Calculated properties

CaRh6SbAs3 (P-6m2, no. 187) by r2SCAN meta-GGA → Fermi-level DOS including spin-orbit effects 0.49 per eV per atom
La2Sc2O (P4/mmm, no. 123) by r2SCAN meta-GGA → partial DOS of La 5d states at E_F per eV and La atom 0.60, partial DOS of La 4f states at E_F per eV and La atom 0.090, partial DOS of Sc 3d states at E_F per eV and Sc atom 0.75, partial DOS of O 2p states at E_F per eV and O atom 0.014
In2Te3 (indium sesquitelluride) (Cm, no. 8) by r2SCAN+rVV10 → CBM effective mass 0.26 mₑ [expt.: In2Te3 (F-43m): electron mass = 0.7 m_e (300 K)]
BiMnSbO6 (P42nm, no. 102) by r2SCAN+U → mean Bader atomic volume of bismuth 13.8 Å³, mean Bader atomic volume of manganese 8.8 Å³, mean Bader atomic volume of antimony 9.4 Å³, mean Bader atomic volume of oxygen 13.3 Å³
FeRuO4 (P21/c, no. 14) by r2SCAN+U shifted to the HSE06 gap → refractive index n_b at 589 nm 3.61, refractive index at 589 nm in a direction 42° from the a axis 3.49, refractive index (589 nm, 19° from c) 3.83
Rb3Nd2SmO6 (C2/m, no. 12) by r2SCAN meta-GGA (remark: 4f levels left out) → energy above the convex hull 1 meV/atom, density 5.87 g/cm³
Ca2TaVO6 (P-1, no. 2) by r2SCAN+U → CBM effective mass 17.00 mₑ
Ca6Bi3P (C2/m, no. 12) by r2SCAN+rVV10 shifted to the HSE06 gap → static refractive index n(0) 3.07, high-frequency dielectric constant ε_∞ 9.41, real refractive index (589 nm) 3.80, static electronic birefringence 0.087, birefringence at a wavelength of 589 nm 0.476, direct optical absorption onset E_onset at 1 μm⁻¹ 1.31 eV
TiNi4Ge (C2/m, no. 12) by r2SCAN meta-GGA → closest Ni–Ge contact distance 2.50 Å, closest Ti–Ni contact distance 2.50 Å, shortest Ni–Ni bond length 2.51 Å
MnZrV2O6 (P1) by r2SCAN+U → site-projected magnetic moment of Mn 4.15 Bohr magnetons
CsMgTiBr6 (C2, no. 5) by r2SCAN+U+rVV10 → average QTAIM charge of Cs 0.88 e, average QTAIM charge of Mg 1.71 e, average QTAIM charge of Ti 1.82 e, average QTAIM charge of Br -0.74 e
La2Cu2Au (C2/m, no. 12) by r2SCAN meta-GGA → E_f -0.41 eV/atom
VRuIrZn (F-43m, no. 216) by r2SCAN meta-GGA → average QTAIM charge of V 1.31 e, average QTAIM charge of Ru -0.51 e, average QTAIM charge of Ir -1.21 e, average QTAIM charge of Zn 0.41 e
SrPdGeN (P4/nmm) by r2SCAN meta-GGA → absorption cross section per unit volume of a small sphere in water from 400 to 700 nm 20 μm²/μm³, absorption cross section per unit volume of a small sphere in water from 700 to 1350 nm 10 μm²/μm³
P2O3F4 (Pcca) by r2SCAN+rVV10 → CBM effective mass 0.62 mₑ
Rb3PaU3S8 (R-3m, no. 166) by r2SCAN+rVV10 → electron occupation of the 5f subshell per uranium atom 3.1, barycentre of the filled part of the U 5f band referenced to the Fermi energy -0.64 eV, electron occupation of the 3p subshell per sulfur atom 4.6, barycentre of the filled part of the S 3p band referenced to the Fermi energy -3.87 eV